DFT results

With HSE, we obtain for near-interfacial oxygen vacancy in the HfO₂/Ge(001) system (0.2 Å into the amorphous HfO2 from interface 2, the lower (001) face of Ge against HfO2, at a site bonded to 2 Ge + 1 Hf) (remark: one site in one model; includes a wider rearrangement of the stack; this method missed its lab check) an effective correlation energy U (charge -1) of -0.75 eV.

Calculations on an O vacancy near the interface of HfO₂ on SiO₂ on Si(001) (3.6 Å into amorphous HfO₂ from interface 3 (the second SiO₂/HfO₂ interface), site bonded to 3 Hf) with HISS (remark: one site in one model; not converged with the cell's size; a lower structure may be missing; the same calculation in HSE06 missed its lab check) yield an effective correlation energy U (charge +1) of -0.02 eV.

Calculations on an O vacancy near the interface of Al2O3 on In-terminated InP(001) (1.1 Å into the amorphous Al2O3 from interface 1, the upper cation-terminated (001) face of InP against Al2O3, at a site bonded to 2 Al + 1 In) with TASK (remark: one site in one model; a lower structure may be missing; the same calculation in HSE06 missed its lab check) yield an effective correlation energy U (charge +1) of 0.42 eV.

Calculations on an O vacancy near the interface of amorphous Al2O3 on SnO(001) (7.6 Å into the SnO from interface 2, at a site bonded to 4 Sn) with TASK (remark: one site in one model; not converged with the cell's size; the same calculation in HSE06 missed its lab check) yield an effective correlation energy U (charge +1) of 0.15 eV.

Calculations on a near-interface V_As in a pseudomorphic Al₀.₂₅Ga₀.₇₅As/GaAs(001) heterostructure (d_int = 2.1 Å in Al₀.₂₅Ga₀.₇₅As (interface #1), 1NN shell: 1 Al, 3 Ga) with HISS (remark: one site in one model; the same calculation in HSE06 missed its lab check) yield an effective correlation energy U (charge +2) of -0.21 eV and an effective correlation energy U (charge +1) of 0.95 eV.

Calculations on a Ga vacancy near the interface of pseudomorphic Al0.25Ga0.75N on GaN(0001) (3.5 Å into the Al0.25Ga0.75N from interface 2, the N face, (000-1), of GaN against Al0.25Ga0.75N, at a site bonded to 4 N) with HSE (remark: one site in one model; the defect moves or rebonds away from this site; includes a wider rearrangement of the stack; a broken-symmetry spin state; this method missed its lab check) yield an effective correlation energy U (charge +2) of -0.45 eV and an effective correlation energy U (charge +1) of 0.12 eV.

With TASK, we obtain for oxygen vacancy near the a-La₂O₃/a-HfO₂ interface (z = 1.2 Å into a-HfO₂ (z = 0 at interface 2), bonding neighbors: 3 Hf, 1 La) (remark: one site in one model; a lower structure may be missing; the same calculation in HSE06 missed its lab check) an effective correlation energy U (charge +1) of -0.49 eV.

Calculations on a near-interface interstitial H atom in the Al₂O₃-on-Al₀.₂₅Ga₀.₇₅N(0001) stack (5.0 Å into the Al0.25Ga0.75N from interface 2, the N face, (000-1), of Al0.25Ga0.75N against Al2O3, bonded to 1 N at charge +1, bonded to 1 Al + 2 Ga at charge -1) with TASK (remark: one site in one model; the same calculation in HSE06 missed its lab check) yield an effective correlation energy U (charge 0) of -1.99 eV.

Calculations on an Al vacancy near the interface of pseudomorphic Al0.5Ga0.5N on GaN(0001) (1.0 Å into the Al0.5Ga0.5N from interface 2, the N face, (000-1), of GaN against Al0.5Ga0.5N, at a site bonded to 4 N) with TASK (remark: one site in one model; the defect moves or rebonds away from this site; a broken-symmetry spin state; the same calculation in HSE06 missed its lab check) yield an effective correlation energy U (charge +1) of 0.26 eV.

Calculations on interstitial H near the Al₂O₃/Ge(001) interface (2.2 Å into the Ge from interface 2, the lower (001) face of Ge against Al2O3, bonded to 1 O at charge +1, bonded to 1 Ge at charge -1) with r²SCAN (remark: one site in one model; its depth differs with its charge; the same calculation in HSE06 missed its lab check) yield an effective correlation energy U (charge 0) of -1.08 eV.

With HISS, we obtain for a single O vacancy near where noncrystalline Al₂O₃ meets the (11-20) face of ZnO (3.9 Å from interface 2 on the ZnO side, site with 4 Zn neighbors) (remark: one site in one model; the same calculation in HSE06 missed its lab check) an effective correlation energy U (charge +1) of -0.49 eV.

With HISS, we obtain for the C vacancy near the interface of a SiO₂ layer on 4H-SiC(1-100) (in 4H-SiC, d = 3.8 Å from interface 2, site CN = 4 (Si)) (remark: one site in one model; the same calculation in HSE06 missed its lab check) an effective correlation energy U (charge +1) of 0.18 eV, an effective correlation energy U (charge 0) of 1.14 eV and an effective correlation energy U (charge -1) of 0.07 eV.

Calculations on magnesium substituting for aluminum near the interface of amorphous Al₂O₃ on amorphous InGa₃Zn₂O₈ (5-coordinated site (all O) in amorphous InGa₃Zn₂O₈, 0.0 Å away from interface 1) with TASK (remark: one site in one model; involves a charge at which the stack's own anions bond to each other; the same calculation in HSE06 missed its lab check) yield an effective correlation energy U (charge 0) of 0.18 eV.

With r²SCAN, we obtain for a regular Si atom (as a self-trapping site) near the interface of amorphous HfO2 on amorphous SiO2 (2.9 Å into the amorphous SiO2 from interface 1, at a site bonded to 4 O) (remark: one site in one model; a nearby site is lower; not converged with the cell's size; the same calculation in HSE06 missed its lab check) an effective correlation energy U (charge -1) of -0.35 eV.

Calculations on a Ga vacancy near the GaN(0001)/Al₂SiO₅ interface (GaN (0001) Ga-face against Al₂SiO₅, interface 1, 0.8 Å into GaN, site bonded to 3 N + 1 O) with HSE (remark: one site in one model; the defect moves or rebonds away from this site; includes a wider rearrangement of the stack; not converged with the cell's size; a broken-symmetry spin state; this method missed its lab check) yield an effective correlation energy U (charge +1) of 0.18 eV.

Calculations on the H interstitial near the interface between HfO₂/SiO₂ and Si₀.₅Ge₀.₅(001) strained to Si (0.6 Å into the amorphous SiO2 from interface 1, the upper (001) face of Si0.5Ge0.5 against SiO2, bonded to 1 Ge + 1 Si at charge +1, bonded to 1 Si at charge -1) with HSE (remark: one site in one model; its rebonding leaves an atom further out short of a bond; its depth differs with its charge; this method missed its lab check) yield an effective correlation energy U (charge 0) of 0.09 eV.

Calculations on gallium substituting for hafnium near the interface of amorphous HfO₂ on amorphous InGa₃Zn₂O₈ (6-coordinated site (all O) in amorphous HfO₂, 1.9 Å away from interface 1) with r²SCAN (remark: one site in one model; involves a charge at which the stack's own anions bond to each other; not converged with the cell's size; the same calculation in HSE06 missed its lab check) yield an effective correlation energy U (charge 0) of -0.23 eV.

Calculations on a Ga vacancy near the GaN(0001)/HfO₂ interface (GaN (0001) Ga-face against HfO₂, interface 1, 0.9 Å into GaN, site bonded to 3 N + 1 O) with TASK (remark: one site in one model; includes a wider rearrangement of the stack; the same calculation in HSE06 missed its lab check) yield an effective correlation energy U (charge -1) of 0.62 eV.

With r²SCAN, we obtain for missing As atom near the interface of an Al₂O₃ film on In₀.₅Ga₀.₅As(110) (In₀.₅Ga₀.₅As side of interface 1 (upper (110) face, against Al₂O₃), 7.1 Å deep, coordinated by 2 Ga + 2 In) (remark: one site in one model; includes a wider rearrangement of the stack; the same calculation in HSE06 missed its lab check) an effective correlation energy U (charge -1) of 0.59 eV and an effective correlation energy U (charge -2) of -0.06 eV.

With HISS, we obtain for nitrogen substituting for oxygen near the interface of amorphous Al₂O₃ on amorphous InGaZnO₄ (z = 1.8 Å into a-InGaZnO₄ (z = 0 at interface 2), bonding neighbors: 2 In, 2 Zn) (remark: one site in one model; the same calculation in HSE06 missed its lab check) an effective correlation energy U (charge 0) of 0.34 eV.

With HSE, we obtain for N on Si's site near the interface of pseudomorphic Si0.75Ge0.25 on Si(001) (2.4 Å from interface 1 on the Si₀.₇₅Ge₀.₂₅ side, site with 4 Si neighbors) (remark: one site in one model; this method missed its lab check) an effective correlation energy U (charge 0) of 0.43 eV.

With HISS, we obtain for O_i near the a-Al₂O₃/a-In₃GaZn₂O₈ interface (a-In₃GaZn₂O₈, 7.3 Å from interface 2, neighbours 1 In + 1 O + 1 Zn at q = +2, 2 In + 2 Zn at q = -2) (remark: one site in one model; not converged with the cell's size; the same calculation in HSE06 missed its lab check) an effective correlation energy U (charge +1) of 0.12 eV.

With HSE, we obtain for a near-interface V_Ga for SiO₂ on polar-face Al₀.₂₅Ga₀.₇₅N (d = 5.8 Å from interface 1 on the Al₀.₂₅Ga₀.₇₅N side, metal-polar Al₀.₂₅Ga₀.₇₅N (0001) contacting SiO₂, 4×N coordination) (remark: one site in one model; the defect moves or rebonds away from this site; includes a wider rearrangement of the stack; not converged with the cell's size; an unsure charge correction; a broken-symmetry spin state; this method missed its lab check) an effective correlation energy U (charge +2) of -0.41 eV.

With TASK, we obtain for an O vacancy near the interface of monoclinic-phase ZrO₂(001) on an amorphous SiO₂ layer (0.5 Å from interface 2 on the monoclinic ZrO₂ side, 1 Si + 2 Zr neighbours) (remark: one site in one model; a nearby site is lower; a lower state of another sort isn't counted; the same calculation in HSE06 missed its lab check) an effective correlation energy U (charge +1) of -1.19 eV.

With HSE06+D3(BJ), we obtain for interstitially incorporated H close to where an amorphous Al₂O₃ film meets a single layer of MoS₂ (0.4 Å into the monolayer MoS2 from interface 2, bonded to 1 S at charge +1, bonded to 1 S at charge -1) (remark: one site in one model; this method missed its lab check) an effective correlation energy U (charge 0) of 0.19 eV.

Calculations on the O₂ interstitial in amorphous In-Zn oxide with a cation ratio of In:Zn = 1:1 (mean over near-void sites) with HSE (remark: a learned potential made the glass; not checked against measurements, and a related check on crystals missed) yield an effective correlation energy U of 0.22 eV.

With r²SCAN, we obtain for H_i near the a-La₂O₃/a-SiO₂ interface (distance to interface 1 = 4.2 Å, in a-SiO₂, CN(O) = 1 at q = +1, CN(Si) = 1 at q = -1) (remark: one site in one model; not converged with the cell's size; its depth differs with its charge; the same calculation in HSE06 missed its lab check) an effective correlation energy U (charge 0) of -2.41 eV.

Calculations on an N dangling bond (backed by two Si and one Ga) near the interface of Si₃N₄ on the polar faces of Al₀.₂₅Ga₀.₇₅N (a-Si₃N₄, 1.3 Å from interface 1 on metal-polar Al₀.₂₅Ga₀.₇₅N(0001)) with TASK (remark: one site in one model; the carrier is trapped on other atoms nearby; involves a charge at which the stack's own anions bond to each other; the same calculation in HSE06 missed its lab check) yield an effective correlation energy U (charge 0) of 0.11 eV.

With r²SCAN, we obtain for an O vacancy near the interface of amorphous SiO2 on β-Ga2O3(010) (4.3 Å into the amorphous SiO2 from interface 1, at a site bonded to 2 Si) (remark: one site in one model; a nearby site is lower; a lower state of another sort isn't counted; not converged with the cell's size; the same calculation in HSE06 missed its lab check) an effective correlation energy U (charge +1) of -1.72 eV.

With r²SCAN, we obtain for a V_As defect in the vicinity of the interface between HfO₂ and the Ga-terminated (001) surface of GaAs (interface 1 (HfO₂ on the upper cation-terminated (001) face of GaAs), 4.7 Å into GaAs, bonded to 4 Ga) (remark: one site in one model; the defect moves or rebonds away from this site; not converged with the cell's size; the same calculation in HSE06 missed its lab check) an effective correlation energy U (charge -1) of 0.44 eV and an effective correlation energy U (charge -2) of -0.34 eV.

Calculations on a gallium vacancy near the interface of an Al₂O₃ layer on the Ga-terminated GaAs(001) surface (IF 1, upper cation-terminated (001) GaAs face against Al₂O₃, depth 0.8 Å in GaAs, NN: 2 As, 2 O) with HISS (remark: one site in one model; the same calculation in HSE06 missed its lab check) yield an effective correlation energy U (charge -1) of 1.18 eV and an effective correlation energy U (charge -2) of 0.21 eV.

With TASK, we obtain for a near-interface W vacancy in the amorphous HfO₂/monolayer WS₂ stack (monolayer WS₂ side of interface 2, 3.1 Å in, site with 6 S neighbours) (remark: one site in one model; includes a wider rearrangement of the stack; the carrier is trapped on other atoms nearby; not converged with the cell's size; the same calculation in HSE06 missed its lab check) an effective correlation energy U (charge +2) of 0.59 eV.